Computed values

Ru adatom on S-covered Ru(0001) (θ = 0.25 ML) / transition-state theory on r²SCAN+rVV10 (remark: not checked against measurements; functionals disagree on its spin; the added element's arrangement is assumed; the prefactor is assumed, and may be tenfold off) / rate constant k$_{hop}$(25 °C) per path, easiest direction 130 s⁻¹ / rate constant k$_{hop}$(100 °C) per path, easiest direction 23000 s⁻¹ / rate constant k$_{hop}$(250 °C) per path, easiest direction 8.9e+06 s⁻¹ / rate constant k$_{hop}$(400 °C) per path, easiest direction 2.6e+08 s⁻¹
single-atom Al on H-saturated diamond(111) (one H per top-layer C) / transition-state theory on rev-vdW-DF2 (remark: the same calculation in r2SCAN+rVV10 missed its lab check on barriers; the search for paths was incomplete; a lower point lies beside this saddle; the prefactor is assumed, and may be tenfold off; only a scale, as the barrier is under 3 kT) / rate constant k$_{hop}$(25 °C) per path, easiest direction 4.9e+12 s⁻¹ / rate constant k$_{hop}$(100 °C) per path, easiest direction 6.5e+12 s⁻¹ / rate constant k$_{hop}$(250 °C) per path, easiest direction 9.5e+12 s⁻¹ / rate constant k$_{hop}$(400 °C) per path, easiest direction 1.3e+13 s⁻¹
a single Mn adatom on Rh(111) under 1.5% of biaxial tension / transition-state theory on PBEsol (remark: not checked against measurements) / rate constant k$_{hop}$(25 °C) per path, easiest direction 6.1e+09 s⁻¹ / rate constant k$_{hop}$(100 °C) per path, easiest direction 2e+10 s⁻¹ / rate constant k$_{hop}$(250 °C) per path, easiest direction 7.8e+10 s⁻¹
Ir monomer on monolayer MoS$_{2}$ / transition-state theory on PBEsol (remark: the same calculation in r2SCAN+rVV10 missed its lab check on barriers; the prefactor is assumed, and may be tenfold off) / rate constant k$_{hop}$(25 °C) per path, easiest direction 1.3e-07 s⁻¹ / rate constant k$_{hop}$(100 °C) per path, easiest direction 0.0014 s⁻¹ / rate constant k$_{hop}$(250 °C) per path, easiest direction 65 s⁻¹ / rate constant k$_{hop}$(400 °C) per path, easiest direction 27000 s⁻¹
single Na atom adsorbed on Si(111) with a monolayer of F (one atop each top-layer Si atom) / transition-state theory on PBEsol with r²SCAN+rVV10's prefactor (remark: the same calculation in r2SCAN+rVV10 missed its lab check on barriers; an idealized termination) / rate constant k$_{hop}$(25 °C) per path, easiest direction 2.7e+09 s⁻¹ / rate constant k$_{hop}$(100 °C) per path, easiest direction 1.1e+10 s⁻¹ / rate constant k$_{hop}$(250 °C) per path, easiest direction 5.9e+10 s⁻¹ / rate constant k$_{hop}$(400 °C) per path, easiest direction 1.5e+11 s⁻¹
single Au atom adsorbed on Ir(111) at a biaxial strain of −3% / transition-state theory on PBEsol with r²SCAN+rVV10's prefactor (remark: not checked against measurements; only a scale, as the barrier is under 3 kT) / rate constant k$_{hop}$(400 °C) per path, easiest direction 8.5e+10 s⁻¹
single Hf adatom on uncoated RuAl(110) / transition-state theory on rev-vdW-DF2 (remark: the same calculation in r2SCAN+rVV10 missed its lab check on barriers) / rate constant k$_{hop}$(25 °C) per path, easiest direction 8.6e-12 s⁻¹ / rate constant k$_{hop}$(100 °C) per path, easiest direction 4.5e-07 s⁻¹ / rate constant k$_{hop}$(250 °C) per path, easiest direction 0.11 s⁻¹ / rate constant k$_{hop}$(400 °C) per path, easiest direction 100 s⁻¹
a single Zn adatom on Cu(110) / transition-state theory on r²SCAN+rVV10 (remark: this method missed its lab check on barriers) / rate constant k$_{hop}$(25 °C) per path, easiest direction 1.1e+08 s⁻¹ / rate constant k$_{hop}$(100 °C) per path, easiest direction 7.9e+08 s⁻¹ / rate constant k$_{hop}$(250 °C) per path, easiest direction 7.7e+09 s⁻¹ / rate constant k$_{hop}$(400 °C) per path, easiest direction 2.7e+10 s⁻¹